Q: What does transition-state theory on rev-vdW-DF2//r²SCAN+rVV10 give for the etch step (*Si)SiF3 → *SiF + SiF2(g) (SiF2 leaving; once the site has reacted with 2 F2) on F-terminated Si(110) (one F per surface Si atom) (supercell cross-section 1.25 nm²) (remark: r2SCAN+rVV10 missed its lab check on barriers)?
A: The log₁₀ k at 25 °C (barrier crossing, k in s⁻¹) is -9.0, the log₁₀ k at 250 °C (barrier crossing, k in s⁻¹) is 0.4 and the log₁₀ k at 600 °C (barrier crossing, k in s⁻¹) is 5.5.

Q: What does PBE0-D3(BJ)//ωB97X-D3(BJ) give for the TiFCl + Cl⁻ channel of DEA to gaseous TiFCl₂ (remark: not checked against measurements)?
A: The thermochemical threshold E_th(0 K) is 1.13 eV.

Task: estimate the ωB97M-V/SMD//B3LYP-D4 with 12 explicit outer waters result for the formation of [Hf(C₃H₂O₄)(H₂O)₆]²⁺ from [Hf(OH)₂(H₂O)₆]²⁺ and C₃H₄O₄ with release of 2 H₂O in aqueous solution (ligand, in any protonation state: malonate) (remark: not checked against measurements, and ωB97M-V/SMD's mean absolute error on binding constants is 1.8 log units).
Answer: log10 equilibrium constant (25 °C) 10.8 and ΔG°_rxn(25 °C) -61.7 kJ/mol

Task: estimate the PBEsol ΔSCF on r²SCAN+rVV10 geometries result for a C atom (in C8H25N4Zr; bonded to 3 H and N; one of 8 alike) of reacted Zr(NMe2)4 (turned into C8H25N4Zr (with H from the slab, on O)) on α-quartz SiO₂(0001) with a geminal silanol density of 9.7 nm⁻² (areal coverage of 0.70 per square nanometer) (remark: its lab check passed, but had no case like this; other products may be lower).
Answer: C 1s BE (vs. E_vac of the adsorbate-free surface, one-point calibration to experiment) 290.63 eV

Q: What does ωB97M(2)//PBE0-D3(BJ) give for the gas-phase reaction AlHMe2 + HF → AlHMeF + CH4?
A: The heat of reaction at 298 K (ΔH, negative if exothermic) is -193.1 kJ/mol.

Q: What does r²SCAN give for an In atom (bonded to 5 O; 3.77 Å from the defect) at an O vacancy (charge 0; the missing O was bonded to 3 In; nearest metals In at 1.7 Å, In at 2.0 Å, In at 2.1 Å, In at 3.7 Å and In at 3.7 Å) in amorphous ternary oxide containing indium and gallium in a mole ratio of 3 to 1 (remark: not checked against measurements; a learned potential made the glass; the structure isn't a minimum in HSE06; it may ionize in a larger cell; with the core hole its sign may differ)?
A: The In 1s XPS binding energy shift (initial-state approximation) referenced to the mean of all In sites in the defect-free film is 0.10 eV and the change in the atom's initial-state In 1s binding energy on introducing the defect is 0.06 eV.

Q: What does PBEsol ΔSCF on r²SCAN+rVV10 geometries give for a surface Si atom (bonded to 4 Ni and Si, and to F of the adsorbate; 0.1 Å above the adsorbate-free surface's top heavy atom; one of 2 alike) beside reacted F2 (split into 2 × F (on Si)) on clean NiSi(010) slab (Miller indices referred to the Pnma cell with b shortest) (areal coverage of 0.89 per square nanometer) (remark: its lab check passed, but had no case like this; the thin slab distorts; the surface is metastable, as it has a lower form; other products may be lower)?
A: The BE(Si 2p3/2) relative to the Fermi edge with single-line experimental calibration is 100.15 eV and the Si 2p3/2 BE shift from the substrate signal is 0.39 eV.

Q: What does G0W0@r²SCAN + r²SCAN relaxation energies give for the point defect Taᵢ in cubic BN (remark: a lower state may be missing; not converged with the cell's size; spin-orbit coupling matters here, and is left out; less sure for a partly filled d or f shell; the host's gap may be too narrow; not checked against measurements)?
A: The charge-state transition level (+/-) referenced to the VBM is 4.56 eV.

Q: What does LAK on r²SCAN geometries give for an H atom (neighbours Zn at 2.05 Å (which has 3 O); nearest O at 2.64 and 2.89 Å; H at 0.764 Å) at an O vacancy holding two H (charge +1; as H2; the missing O was bonded to 2 Ga and 2 Zn; nearest metals Ga at 1.9 Å, Zn at 2.4 Å, Zn at 3.0 Å, Zn at 3.0 Å and Ga at 3.1 Å) in amorphous ternary oxide containing gallium and zinc in a mole ratio of 1 to 1 (remark: a learned potential made the glass; this form is never the stable one in HSE06)?
A: The atomic s spin population ρ_s in the PAW sphere is -0.003 electrons.

Task: estimate the ωB97X-D3(BJ) result for gaseous AlCl2(OPh)⁺ (doublet, cation of: dichloro(phenoxo)aluminium).
Answer: Hirshfeld spin population on the phenoxo ligand 0.98

Q: What does GGA-PBEsol give for the Au vacancy on Al-terminated P21/m AuAl(001) (ideally cleaved surface, lowest-energy termination, cell angle β = 92°) (remark: not checked against measurements; its lowest form is Au vacancy plus Al on Au's site plus Au on Al's site; may depend on the cell's size; this ideal face wouldn't be stable in equilibrium)?
A: The effective formation energy at 300 °C relative to the stoichiometric bulk crystal is -0.37 eV.

Task: estimate the r²SCAN with a full core hole result for an O atom (neighbours Ga at 1.83 Å (which has 4 O), Ga at 1.86 Å (4 O), Ga at 1.96 Å (5 O)) in amorphous ternary oxide containing indium and gallium in a mole ratio of 1 to 1 (no defects, quench #3, broadening = 1 eV, energy calibrated to expt. ZnO peak) (remark: such values missed their lab check; a learned potential made the glass).
Answer: O K-edge absorption onset at a cross section of 0.25 Mb 533.11 eV, center of mass of the O K-edge XAS spectrum between 528 and 548 eV 538.69 eV, energy of the 1st of 2 peaks in the oxygen K-edge X-ray absorption spectrum 535.5 eV and photon energy of O K-edge absorption peak 2 of 2 543.2 eV

Q: What does r²SCAN give for the point defect Hᵢ in monoclinic ZrO₂ [P2₁/c, no. 14] (charge +1, C1 symmetry, local vibrational mode: the 2nd highest of 2, a bend or wag of H across its bond to O)?
A: The Δω_harm (¹⁶O → ¹⁸O at an O site 0.98 Å from the defect H) is -3.1 cm-1.

Q: What does optB88-vdW//rev-vdW-DF2 give for the elementary step AlHF* → AlF* + H* at the Al/Co-terminated (110) surface of CoAl (remark: this method puts whole depositions too far uphill)?
A: The ΔE_r (each adsorbed species calculated separately) is -0.15 eV.

Task: estimate the RPBE//rev-vdW-DF2 result for the dissociation of Ni(cyclo[C(CHCH₃)CHCHCHCH])* into Ni* and cyclo[C(CHCH₃)CHCHCHCH]* on the Al/Ni-terminated NiAl(110) surface (remark: DFT didn't follow the whole path).
Answer: activation energy (E_a) relative to the adsorbed reactant state 1.69 eV

Task: estimate the scalar-relativistic PBE0 result for an isolated pair of neutral O and Ne atoms (lowest electronic state found, spin-unrestricted) (remark: unlike r2SCAN's).
Answer: N↑ − N↓ at 0.45 Å separation 2 and N↑ − N↓ at 0.6 Å separation 2

Q: What does r²SCAN+rVV10 give for the reaction B-O + NH3 → B-NH2 + H-O of one molecule with one B-O bond in borosilicate glass with an atomic ratio B:Si = 4:15 (modeled as Si₃₀B₈O₇₂) (for one 1.37 Å B–O bond selected for low product energy, attacked B coordinated by 3 O, leaving O by 2 B, B–O–B angle 130°) (remark: this method missed its lab check on reaction energies; the glass is a bond-switching model)?
A: The product-state energy with the free molecule plus empty glass as the zero of energy (negative = more stable) is -0.67 eV.

Q: What does HSE06 give for H_i near the a-Al₂O₃/a-SiO₂ interface (site in a-Al₂O₃ at 2.5 Å from interface no. 2, bound to 1 O in the +1 state and to 2 Al in the -1 state) (remark: one site in one model; its depth differs with its charge; this method missed its lab check)?
A: The (+1/-1) charge transition level above the VBM of amorphous Al₂O₃ is 3.64 eV, the thermodynamic transition level (+1/-1), energy below the conduction band minimum of amorphous Al₂O₃ is 1.80 eV, the (+1/-1) charge transition level above the VBM of amorphous SiO₂ is 4.12 eV and the thermodynamic transition level (+1/-1), energy below the conduction band minimum of amorphous SiO₂ is 3.35 eV.

Task: estimate the optB88-vdW//rev-vdW-DF2 result for the reaction 4/3 CoAl(s) + [CoCl2]2(g) → 4/3 AlCl3(s) + 10/3 Co(s) (remark: this method missed its lab check, putting depositions too far uphill).
Answer: ΔE_rxn (electronic) -5.70 eV, Δ_rG at 200 °C, p_i = 1 bar for every gas -4.35 eV, Δ_rG at 300 °C, p_i = 1 bar for every gas -4.08 eV and Δ_rG at 400 °C, p_i = 1 bar for every gas -3.82 eV

Task: estimate the ωB97X-D3(BJ) result for gaseous CHF2Cl (name: chlorodifluoromethane).
Answer: zero-point energy 0.644 eV, lowest normal-mode frequency (harmonic) 369 cm-1 and largest harmonic wavenumber 3158 cm-1

Q: What does PBE0-D3(BJ) give for gaseous CF3I?
A: The r(C-F) between the central atom and the ligand is 1.324 Å, the r(C-I) between the central atom and the ligand is 2.147 Å, the partial charge on the central C from IAO population analysis is 0.75 e and the Q_Bader of the central C is 1.81 e.

Q: What does ωB97M-V//r²SCAN+rVV10 give for the reaction Al* + 3 F* + SiH4(g) → Al vacancy + AlHF2(g) + SiH3F(g) at a top Al atom (originally bonded to 5 F) on α-AlF₃(011̄2) (CN = 5 site) (1.92 nm^2 surface supercell) (remark: r2SCAN+rVV10 missed its lab check on which materials etch)?
A: The overall energy of reaction per atom etched is 5.87 eV.

Task: estimate the scalar-relativistic PBE0 result for a single gas-phase pair of neutral P and Ar atoms (lowest-energy state found, with respect to the isolated atoms) (remark: not checked against measurements).
Answer: E_int at R = 0.45 Å 902.6 eV, E_int at R = 0.5 Å 673.4 eV, E_int at R = 0.6 Å 404.4 eV, E_int at R = 0.7 Å 263.6 eV, E_int at R = 0.8 Å 180.8 eV and E_int at R = 0.9 Å 124.2 eV

Q: What does r²SCAN give for an O atom (bonded to 3 In and 1 Zn; 3.74 Å from the defect) at an O vacancy (charge +2; the missing O was bonded to 2 In and 2 Zn; nearest metals Zn at 2.3 Å, In at 2.6 Å, Zn at 2.8 Å, In at 2.8 Å and Ga at 3.1 Å) in amorphous mixed oxide of indium, gallium and zinc in the atomic proportions 5:1:3 (remark: such values missed their lab check; a learned potential made the glass; includes a lasting rearrangement of the glass)?
A: The ¹⁷O QCC (C_Q) is 1.53 MHz and the electric-field-gradient (EFG) asymmetry η is 0.52.